First-principles data

DFT-PBE predicts that the (010) surface of Sc2GaN3 (Immm) (6.7 Å film) has a conduction band minimum below the vacuum level of 3.10 eV.
DFT-PBE predicts that the (11-20) surface of Sn2CGe (R3m) (5.9 Å film) has a conduction band minimum below the vacuum level of 4.01 eV.
DFT-PBE gives β-silicon nitride (0001) (4.4 Å slab) a conduction band minimum below the vacuum level of 4.41 eV. Experimentally, Si3N4 (amorphous) has an electron affinity of 2 eV.
DFT-PBEsol gives zinc-blende indium antimonide (110) (13.9 Å slab) a conduction band minimum below the vacuum level of 4.08 eV. When it is measured, the electron affinity is 4.59 eV (single crystal, (110) face, photoelectric threshold minus gap).
HSE06@PBE gives an isolated sheet of 2H β-gallium selenide (4-layer) a conduction band minimum below the vacuum level of 3.77 eV. As measured, GaSe (phase not stated) has an electron affinity of 3.35 eV.
DFT-PBEsol gives Mg3H2Cl4 (100) (No. 139) (7.3 Å slab) a conduction band minimum below the vacuum level of 2.96 eV.
PBE+D3 predicts that the (100) surface of silica (SiO2) (No. 141) (3.5 Å slab) has a conduction band minimum below the vacuum level of 3.06 eV. In experiments on SiO2 (amorphous), the electron affinity is 0.9 eV (298 K).
optB88-vdW gives beta-lithium antimonide (110) (9.3 Å slab) a conduction band minimum below the vacuum level of 3.04 eV. Experimentally, Li3Sb (hexagonal, P63/mmc) has an electron affinity of 2.9 eV (n-type).
HSE06@PBE gives InGaPAs (010) (No. 6) (14.2 Å slab) a conduction band minimum below the vacuum level of 3.81 eV.
HSEsol predicts that Sb2SSeTe (010) (No. 11) (4.1 Å slab) has a conduction band minimum below the vacuum level of 3.50 eV.
PBEsol+D3 gives a (11-20)-oriented slab of BeSiP2 (approximately 11 Å thick, indexed in the ordered unit cell, with Sb on the outermost P sites) a conduction band minimum below the vacuum level of 4.64 eV.
DFT-PBE predicts that the (010) surface of tantalum pentoxide (Ta2O5) (No. 65) (13.1 Å slab) has a conduction band minimum below the vacuum level of 4.64 eV. In experiments on Ta2O5 (phase not stated), the electron affinity is 3.3 eV.
DFT (LDA) gives an isolated sheet of PbZnTe2 (No. 186) (1 ML) (remark: doubtful) a conduction band minimum below the vacuum level of 4.13 eV.
revPBE+D3(BJ) gives KAg2AsO4 (100) (No. 121) (14.7 Å slab) a conduction band minimum below the vacuum level of 4.46 eV.
HSE06@PBE predicts that a (110)-oriented slab of indium arsenide (InAs) (ca. 13 Å thick, outermost arsenic exchanged for antimony) has a conduction band minimum below the vacuum level of 4.14 eV.
DFT-PBEsol gives an isolated sheet of CdMnBrCl3 (remark: doubtful) a conduction band minimum below the vacuum level of 4.43 eV.